[SevenNet-l3i5 (machine-learned potential)] Al2GeS (I-42d), biaxially strained by -1.5% in the (110) plane: lowest optical phonon at the zone centre (negative if imaginary) = 83.17 cm⁻¹
[PBEsol+DMFT] Y3Ru2In (P4/mmm): largest lasting moment of a d shell in the paramagnet = 0.057 μB, largest instantaneous moment of a d shell = 1.457 μB, mass enhancement of the quasiparticles = 1.084
[HSE06 hybrid DFT] AgCuAl2 (I-4m2) (remark: without LO-TO splitting): top optical phonon = 301 cm-1
[LAK] YScAsTe (R3m): density of states within about 0.2 eV of the Fermi level = 0.541 states/eV per atom, mean Fermi velocity = 3.523 10⁵ m/s